Calculated properties

| Formula | System | Functional | Remark | Thermochemical threshold energy at 0 K [eV] |
|---|---|---|---|---|
| gas-phase dissociative ionization e⁻ + PtMe2 → PtMe + CH3⁺ + 2 e⁻ | - | PBE0-D3(BJ)//ωB97X-D3(BJ) | not checked against measurements; includes a large, rough spin-orbit shift | 12.66 |
| gas-phase dissociative attachment (e + GeH2(CF3) → CF3 + GeH2⁻) | - | ωB97M-V//ωB97X-D3(BJ) | not checked against measurements | 1.06 |
| process MoO2Cl2(OH2)(g) + e⁻ → MoO2Cl(OH2)(g) + Cl⁺(g) + 2e⁻ | - | r2SCAN-D4//ωB97X-D3(BJ) | not checked against measurements | 16.79 |
| the gas-phase dissociative electron attachment e⁻ + AuMe3(PMe3) → AuMe3⁻ + PMe3 | - | PBE0-D3(BJ)//ωB97X-D3(BJ) | not checked against measurements | 0.71 |
| the gas-phase dissociative ionization e⁻ + PO2I → PO2⁺ + I + 2 e⁻ | - | PBE0-D3(BJ)//ωB97X-D3(BJ) | not checked against measurements | 13.17 |
| gas-phase dissociative ionization e⁻ + Zn(allyl)Cl → Zn(allyl) + Cl⁺ + 2 e⁻ | - | CCSD(T)//ωB97X-D3(BJ) | not checked against measurements | 17.52 |
| gas-phase dissociative ionization e⁻ + C7F8 → C7F7 (SMILES F[C](F)c1c(F)c(F)c(F)c(F)c1F) + F⁺ + 2 e⁻ | parent molecule: octafluorotoluene | PBE0-D3(BJ)//ωB97X-D3(BJ) | - | 22.24 |
| loss of Cl⁻ from WHCl2 on gas-phase electron attachment to leave neutral WHCl | - | r2SCAN-D4//ωB97X-D3(BJ) | not checked against measurements | 0.98 |
| process TaF3(g) + e⁻ → TaF2(g) + F⁺(g) + 2e⁻ | - | B2GP-PLYP-D3(BJ)//ωB97X-D3(BJ) | not checked against measurements; a ground state's spin is unsure | 23.97 |
| the gas-phase ion-pair formation e⁻ + Zr(SH)2 → Zr(SH)⁺ + SH⁻ + e⁻ | - | B2GP-PLYP-D3(BJ)//ωB97X-D3(BJ) | not checked against measurements; a ground state's spin is unsure | 8.30 |
| loss of Br⁻ from CH2ClBr on gas-phase electron attachment to leave neutral CH2Cl | - | B2GP-PLYP-D3(BJ)//ωB97X-D3(BJ) | not checked against measurements | -0.60 |
| gas-phase dissociative ionization e⁻ + B(OMe)3 → B(OMe)2 + OCH3⁺ (rearranged) + 2 e⁻ | - | PBE0-D3(BJ)//ωB97X-D3(BJ) | not checked against measurements | 12.85 |
| gas-phase dissociative electron attachment e⁻ + WCpH2 → WCpH + H⁻ | - | r2SCAN-D4//ωB97X-D3(BJ) | not checked against measurements; a ground state's spin is unsure | 2.32 |
| gas-phase dissociative ionization e⁻ + GeMe(CF3) → GeMe + CF3⁺ + 2 e⁻ | - | PBE0-D3(BJ)//ωB97X-D3(BJ) | not checked against measurements | 11.73 |
| gas-phase dissociative electron attachment e⁻ + AlMe2(dmae) → AlMe(dmae) + CH3⁻ | dmae: 2-dimethylaminoethoxo | ωB97M-V//ωB97X-D3(BJ) | not checked against measurements | 3.79 |
| gas-phase dissociative ionization e⁻ + FeCpCl(CO)2 → FeCpCl(CO)⁺ + CO + 2 e⁻ | - | ωB97M-V//ωB97X-D3(BJ) | not checked against measurements | 8.40 |
| gas-phase dissociative attachment (e + CF3CF=CH2 → H + CF3CFCH⁻) | parent molecule: 2,3,3,3-tetrafluoropropene | r2SCAN-D4//ωB97X-D3(BJ) | not checked against measurements | 2.61 |
| the gas-phase dissociative electron attachment e⁻ + Si(OH)3(OEt) → Si(OH)2(OEt) + OH⁻ | - | PBE0-D3(BJ)//ωB97X-D3(BJ) | not checked against measurements | 4.05 |
| the gas-phase dissociative electron attachment e⁻ + Nb(SH)3 → Nb(SH)2⁻ + SH | - | PBE0-D3(BJ)//ωB97X-D3(BJ) | not checked against measurements; a ground state's spin is unsure; the neutral has a lower form | 2.05 |
| gas-phase dissociative electron attachment e⁻ + Mo(NMe2)3 → Mo(NMe2)2⁻ + NMe2 | - | PBE0-D3(BJ)//ωB97X-D3(BJ) | not checked against measurements | 2.76 |
| gas-phase dissociative electron attachment e⁻ + tBuCOOH → CH3C(CH2)(CH3)C(O)OH⁻ (rearranged) + H | parent molecule: pivalic acid | CCSD(T)//ωB97X-D3(BJ) | not checked against measurements | 1.28 |
| gas-phase dissociative ionization e⁻ + MoO2(Me-amd)2 → MoO2(Me-amd) + Me-amd⁺ (rearranged) + 2 e⁻ | Me-amd: N,N'-dimethylacetamidinato | ωB97M-V//ωB97X-D3(BJ) | not checked against measurements | 10.93 |
| the gas-phase dissociative electron attachment e⁻ + SiMe2I2 → SiMe2I + I⁻ | - | PBE0-D3(BJ)//ωB97X-D3(BJ) | not checked against measurements | 0.29 |
| gas-phase electron-impact dissociative ionization InOF + e⁻ → InO⁺ (weakly bound complex) + F + 2e⁻ | - | ωB97M-V//ωB97X-D3(BJ) | not checked against measurements | 12.79 |
| GaBr2⁺ formation from gas-phase GaFBr2 (e⁻ + GaFBr2 → GaBr2⁺ + F + 2e⁻) | - | PBE0-D3(BJ)//ωB97X-D3(BJ) | not checked against measurements | 12.79 |
| gas-phase ion-pair formation e⁻ + Si(iPr)F2 → Si(iPr)F⁺ + F⁻ + e⁻ | - | CCSD(T)//ωB97X-D3(BJ) | not checked against measurements | 10.22 |
| gas-phase dissociative ionization e⁻ + HfCl2(OMe) → HfCl(OMe) + Cl⁺ + 2 e⁻ | - | CCSD(T)//ωB97X-D3(BJ) | not checked against measurements; the spin-orbit correction may lower a closed shell slightly too much | 17.88 |
| gas-phase dissociative ionization e⁻ + AlMe2(OSiH3) → AlMe2⁺ + SiH3O + 2 e⁻ | - | r2SCAN-D4//ωB97X-D3(BJ) | not checked against measurements | 11.90 |
| gas-phase dissociative ionization e⁻ + GaMeBr → GaBr + CH3⁺ + 2 e⁻ | - | B2GP-PLYP-D3(BJ)//ωB97X-D3(BJ) | not checked against measurements | 10.61 |
| the gas-phase dissociative ionization e⁻ + GaHMeCl → GaMeCl⁺ + H + 2 e⁻ | - | ωB97M-V//ωB97X-D3(BJ) | not checked against measurements | 10.27 |
| NbOCl⁺ formation from gas-phase NbO2Cl (e⁻ + NbO2Cl → NbOCl⁺ + O + 2e⁻) | - | r2SCAN-D4//ωB97X-D3(BJ) | not checked against measurements | 14.72 |
| the gas-phase dissociative ionization e⁻ + PtCl2(CO)2 → PtCl2(CO)⁺ + CO + 2 e⁻ | - | ωB97M-V//ωB97X-D3(BJ) | not checked against measurements | 11.61 |